Simulation summary

crystal; system; functional; remark; result
a-In-Zn-O (cation ratio In:Zn = 1:3); "Zn atom (bonded to 5 O; 2.46 Å from the defect) at interstitial H (charge -1; as a hydroxyl; nearest metals Zn at 2.3 Å, Zn at 2.4 Å, Zn at 2.5 Å, Zn at 2.5 Å and Zn at 2.5 Å)"; DFT (r2SCAN); "such values missed their lab check; a learned potential made the glass; it may ionize in a larger cell; metals trap two of the electrons, and in HSE06 such forms are almost never as stable as charge +1"; "zinc-67 quadrupolar coupling C_Q 13.1 MHz; EFG tensor asymmetry 0.15"
a-In-Zn-O (cation ratio In:Zn = 1:5); "Zn atom (bonded to 4 O; 3.47 Å from the defect) at interstitial H (charge -1; as H on metal; nearest metals Zn at 1.7 Å, In at 1.9 Å, In at 2.8 Å, Zn at 2.8 Å and Zn at 2.9 Å)"; HSE06 on r2SCAN geometries; "such values missed their lab check; a learned potential made the glass; usually not the lowest form at this charge"; zinc-67 quadrupolar coupling C_Q 26.9 MHz